[MACE-MPA-0 (machine-learned potential)] HfZr2Nb2N5 (space group R3m) (remark: without LO-TO splitting): highest Γ-point phonon frequency = 483 cm^-1
[GGA-PBEsol] ordered Sn0.5Si0.5O2 (space group R-3m) (remark: without LO-TO splitting): highest Γ-point phonon frequency = 1166 cm^-1